The neutral palladium vacancy in TaPdCu₄ (F4̄3m) (supercell size: 24 atoms) was studied in DFT (r2SCAN), where its mean outward NN displacement Δr around the defect equals -0.012 angstrom and its largest displacement magnitude among host-lattice atoms equals 0.020 angstrom.
The neutral aluminum vacancy (site 1 of 2) in Y₃AlO₆ (R3̄) (supercell size: 40 atoms) was studied in DFT (r2SCAN), where its mean outward NN displacement Δr around the defect equals 0.205 angstrom and its largest displacement magnitude among host-lattice atoms equals 0.212 angstrom.
Within DFT (r2SCAN), the neutral molybdenum vacancy (next to 8 Mo and 4 Pt) in Mo₆CoPt (P4/mmm) (supercell size: 32 atoms) is found to have a mean outward NN displacement Δr around the defect of -0.038 angstrom and a largest displacement magnitude among host-lattice atoms of 0.046 angstrom.
A neutral yttrium antisite on the palladium site (next to 3 Tl and 6 Y) in YPdTl (P31m) (supercell size: 27 atoms) was studied in DFT (r2SCAN), where its mean outward NN displacement Δr around the defect equals 0.160 angstrom and its largest displacement magnitude among host-lattice atoms equals 0.424 angstrom.
A neutral iron antisite on the magnesium site in MgTi₂FeIr₂Ga₂ (P4̄m2) (supercell size: 32 atoms) was studied in DFT (r2SCAN), where its mean outward NN displacement Δr around the defect equals -0.045 angstrom and its largest displacement magnitude among host-lattice atoms equals 0.096 angstrom.
The neutral rubidium vacancy in CsRbSn₂O₃ (R3̄m) (supercell size: 28 atoms) was studied in DFT (r2SCAN), where its mean outward NN displacement Δr around the defect equals 0.128 angstrom and its largest displacement magnitude among host-lattice atoms equals 0.128 angstrom.
A neutral Al-on-Yb antisite in YbAl2Ge2 (P-3m1) (30-atom cell) was studied in DFT (r2SCAN), where its mean outward NN displacement Δr around the defect equals -0.100 angstrom and its largest displacement magnitude among host-lattice atoms equals 0.101 angstrom.
Within DFT (r2SCAN), a neutral Au-on-Pd antisite (site 5 of 5) in ZrPd14Au (P4/mmm) (32-atom cell) is found to have a mean outward NN displacement Δr around the defect of 0.017 angstrom and a largest displacement magnitude among host-lattice atoms of 0.062 angstrom.
A neutral Ni vacancy (13-fold site) in Ni7Cu2 (P-62m) (27-atom cell) was studied in DFT (r2SCAN), where its mean outward NN displacement Δr around the defect equals -0.009 angstrom and its largest displacement magnitude among host-lattice atoms equals 0.072 angstrom.
A neutral gallium antisite on the phosphorus site (site 1 of 3) in Ga₄P₃As (Cc) (supercell size: 32 atoms) was studied in DFT (r2SCAN), where its mean outward NN displacement Δr around the defect equals 0.072 angstrom and its largest displacement magnitude among host-lattice atoms equals 0.099 angstrom.
Within r²SCAN+D3(BJ), a neutral chlorine antisite on the vanadium site in VAl₂Cl₈ (C2/c) (supercell size: 44 atoms) is found to have a mean outward NN displacement Δr around the defect of 0.353 angstrom and a largest displacement magnitude among host-lattice atoms of 0.891 angstrom.
Within DFT-PBEsol, a neutral Mo vacancy (site 1 of 2) in ZrMoN2 (R-3) (48-atom cell) is found to have a mean outward NN displacement Δr around the defect of 0.086 angstrom and a largest displacement magnitude among host-lattice atoms of 0.151 angstrom.